Calculated properties

HSE06 hybrid DFT run on ScBC, (11-20)-oriented film, thickness ≈ 7 Å, Li substituted for the outermost Sc finished: computed energy gap = 0.00 eV
DFT (PBEsol) run on monoclinic Hf5C2N3 (space group #12), W-on-Hf substitution (site 3 of 3), dopant: W, 10% finished: mean density of states in a window of roughly ±0.4 eV centred on EF = 0.242 states/eV per atom
DFT-LDA run on orthorhombic BiPO4 (100) surface (space group #63), 10.5 Å thick film finished: conduction band minimum below the vacuum level = 4.72 eV
DFT (PBEsol) run on tetragonal MgCuFeMo (110) surface (space group #99), 5.6 Å thick film finished: work function φ = 4.11 eV
DFT (PBE) run on beta-Ga2O3 (space group C2/m), (100) surface, 6.1 Å film finished: E_vac − E_VBM = 7.05 eV
DFT (PBEsol) run on Ge7Si5 (space group P3m1), neutral Ge vacancy (site 2 of 7), 48-atom cell, Ge-rich (remark: doubtful) finished: defect formation enthalpy ΔHf = 2.84 eV
r2SCAN meta-GGA run on Be2Cu (space group Fd-3m), Ni substituting for Cu, 1 in 8 (remark: doubtful: it includes the strain energy of another functional's geometry) finished: substitution energy E_sub = -0.62 eV
DFT (PBE) run on Fe3Co2Pd (space group Cmmm), (100) surface, 6.0 Å film finished: mean density of states in a window of roughly ±0.2 eV centred on EF = 0.846 states/eV per atom, spin polarization around the Fermi energy = -73.48 %, maximum local spin moment = 3.059 μ_B
TPSS run on tetragonal ordered Hf0.5Ti0.5C (space group #123), Mn-on-Ti substitution, dopant: Mn, 25% finished: spin polarization around the Fermi energy = -4.84 %, net spin magnetization integrated over the cell = 2.628 μ_B, maximum local spin moment = 2.446 μ_B
r2SCAN meta-GGA run on orthorhombic ordered Sn0.5Ge0.5O2 (space group #65) finished: computed max. energy gap near EF = 1.720 eV, computed energy gap between occupied and unoccupied states = 1.720 eV
HSE06@PBE run on tetragonal HfMgN2 (110) surface (space group #122), 6.9 Å thick film finished: conduction band minimum below the vacuum level = 2.37 eV
DFT (PBE) run on orthorhombic NiFe3B2 (space group #42) finished: magnetization M = 0.99 μB/atom
HSE06@PBE run on orthorhombic SnAg2BaSe4 (010) surface (space group #23), 7.7 Å thick film finished: computed energy gap = 2.44 eV [measured: bulk SnAg2BaSe4 (orthorhombic, I222): band gap 1.42 eV]
DFT (PBEsol) run on ReW2, (001)-oriented film, approximately 13 Å thick, {110} in cubic notation, with vanadium replacing the outermost tungsten finished: work function φ = 4.57 eV
PBE+D3(BJ) run on monoclinic MoNbS3Se (space group #8) finished: mean density of states in a window of roughly ±0.2 eV centred on EF = 0.470 states/eV per atom
rev-vdW-DF2 run on trigonal Sn2SiGe3 (space group #156) finished: mean density of states in a window of roughly ±0.4 eV centred on EF = 0.078 states/eV per atom
vdW-DF-C09 run on trigonal VBiC2 (space group #156) finished: volume per atom = 15.7 Å³/atom
DFT (PBEsol) run on trigonal TlCsI2 (10-10) surface (space group #164), 18.0 Å thick film finished: conduction band minimum below the vacuum level = 2.82 eV
PET-OMat-S (machine-learned potential) run on trigonal Ga3InP3As (space group #156), neutral As vacancy defect, 32-site supercell, all Δμ = 0 relative to the elemental phases finished: defect formation enthalpy ΔHf = 2.92 eV
DFT (PBE) run on tetragonal HfZrBa2O6 (space group #123), Cl-on-O substitution (next to 1 Hf and 1 Zr), dopant: Cl, 16.7% (remark: doubtful) finished: net spin magnetization integrated over the cell = 0.135 μ_B, maximum local spin moment = 0.038 μ_B
r2SCAN meta-GGA run on Al3V3C4O4 (space group Pm), neutral C vacancy (site 2 of 4), 28-atom cell, from the pure elements (remark: doubtful: it includes the strain energy of another functional's geometry) finished: defect formation enthalpy ΔHf = 1.35 eV
DFT (PBEsol) run on rhombohedral AlGaPSb (11-20) surface (space group #160), 6.1 Å thick film finished: mean distance to the closest neighbouring atom = 2.439 Å, slab thickness d between the centres of the outermost atoms = 4.771 Å, closest atom–atom distance = 2.319 Å
HSE06@PBE run on zincblende CdTe (space group #216) finished: computed minimum direct band gap = 1.445 eV [measured: band gap 1.49 eV (300 K)]
vdW-DF-cx run on BN (space group P-6m2), sheet, 2 layers (remark: doubtful) finished: E_vac − E_VBM = 6.08 eV